Simulation summary

CrY2B6 [Pbam]; r2SCAN meta-GGA; number of 4d electrons per yttrium atom in filled states 2.0; occupied Y 4d band centre relative to EF -3.44 eV; number of 3d electrons per chromium atom in filled states 4.9; occupied Cr 3d band centre relative to EF -2.15 eV; number of 2p electrons per boron atom in filled states 2.5; occupied B 2p band centre relative to EF -3.72 eV
Sr3PtAl3Ge2 [P-62m]; r2SCAN meta-GGA; Bader partial charge averaged over Sr sites 1.30 e; Bader partial charge averaged over Pt sites -3.03 e; Bader partial charge averaged over Al sites 0.85 e; Bader partial charge averaged over Ge sites -1.72 e
Al3PtZr3Ge2 [P-62m]; r2SCAN meta-GGA; minimum Pt–Al interatomic distance 2.57 angstrom; minimum Al–Ge interatomic distance 2.64 angstrom; minimum Zr–Pt interatomic distance 2.77 angstrom
Cr2Sc2Ba3As2O5 [I4/mmm]; r2SCAN meta-GGA; modulus of rigidity (G) 46.2 GPa; elastic modulus (E) 117 GPa; ν 0.27; D_calc 5.52 g cm⁻³; inverse volume compressibility 83.0 GPa; elastic anisotropy (universal index) 0.79
In4Ir2Zr5 [Pbam]; r2SCAN meta-GGA; number of 5p electrons per indium atom in filled states 2.3; occupied In 5p band centre relative to EF -2.98 eV
ZnMg3Ba2 [R-3m]; r2SCAN meta-GGA; imaginary dielectric function ε2 (interband only) at 3 eV 8.1; imaginary dielectric function ε2 (interband only) at 5 eV 2.7
EuNpN3 [Imma]; r2SCAN meta-GGA; europium site moment 6.31 μ_B; neptunium site moment 0.95 μ_B
HfRu2Zn [P4/mmm], 99Ru Mössbauer spectrum; r2SCAN meta-GGA; isomer shift at Ru nuclei with respect to a metallic Ru absorber -0.32 mm/s; quadrupole coupling eQV_zz at the Ru site -0.02 mm/s; main component Vzz of the EFG tensor at Ru -0.26 ×10²¹ V/m²; Ru quadrupolar asymmetry parameter ηQ 0.00
Sn2Pt2NbSc [Pmn21]; r2SCAN meta-GGA; cell volume per atom 20.8 Å³ per atom
In2Pd2Sc [P-3m1]; r2SCAN meta-GGA; minimum Pd–In interatomic distance 2.72 angstrom; minimum Sc–Pd interatomic distance 2.77 angstrom
Pt4Sr2GeAs3 [P-4m2]; r2SCAN meta-GGA; Bader partial charge averaged over Sr sites 1.44 e; Bader partial charge averaged over Pt sites -0.77 e; Bader partial charge averaged over Ge sites 0.33 e; Bader partial charge averaged over As sites -0.04 e
RbVO6S [P212121]; r2SCAN meta-GGA; average electron effective mass 1.50 m_e
Am2GeMoO8 [I-4]; r2SCAN meta-GGA; valence band edge splitting ΔEv between spin channels 1.85 eV; E_CBM(opposite spin) − E_CBM 0.92 eV
InMg2 [P-62m]; r2SCAN meta-GGA; unscreened free-electron (Drude) plasma energy 6.18 eV; lowest principal unscreened plasma frequency 5.50 eV; position of the lowest plasmon resonance 11.61 eV; quasi-static Q_LSPR (−ε1/ε2) at 633 nm 0.92; fraction of incident sunlight absorbed by an opaque specimen 22 %; daylight transmission at 10 nm thickness 11 %
In3Y2La2 [Cmmm]; r2SCAN meta-GGA; computed Eg 0.00 eV
rock-salt BaTe [Fm-3m]; r2SCAN+rVV10 shifted to the HSE06 gap; linear absorption coefficient (direct transitions, 589 nm) 0.00 per μm; η_max of an ideal 0.5 μm thick solar cell (direct transitions only) 7.1 %